Formula, Symmetry, Method, Remark, Result
Zn2Sn3Te5, "R3m, #160", r²SCAN+rVV10, -, theoretical band gap 0.51 eV
MgNiO2, P42/mmc, r²SCAN+U, without scattering by spins, lattice thermal conductivity along a at 300 K by the Boltzmann equation in r2SCAN+U 39.12 W/(m K); lattice thermal conductivity along b at 300 K by the Boltzmann equation in r2SCAN+U 39.12 W/(m K); lattice thermal conductivity along c at 300 K by the Boltzmann equation in r2SCAN+U 39.84 W/(m K); lattice thermal conductivity in its best direction at 300 K by the Boltzmann equation in r2SCAN+U 39.84 W/(m K); mean lattice thermal conductivity with one isotope of each element at 300 K by the Boltzmann equation in r2SCAN+U 40.42 W/(m K)
NaSnCl3, R3c, DD-r²SCANH with spin-orbit coupling, -, excess of the least direct gap over the band gap by DD-r2SCANH 0.02 eV
palladium dibromide, "Pnma, #62", r²SCAN+rVV10, -, lattice thermal conductivity along a at 300 K by the Boltzmann equation in r2SCAN 4.12 W/(m K); lattice thermal conductivity along b at 300 K by the Boltzmann equation in r2SCAN 0.61 W/(m K); lattice thermal conductivity along c at 300 K by the Boltzmann equation in r2SCAN 0.84 W/(m K); free path beyond which half of the heat is carried at 300 K by the Boltzmann equation in r2SCAN 9.6 nm; mean lattice thermal conductivity with one isotope of each element at 300 K by the Boltzmann equation in r2SCAN 1.93 W/(m K); share of the heat-carrying phonons' scattering that is by four-phonon collisions at 300 K by the Boltzmann equation in r2SCAN 19.7 %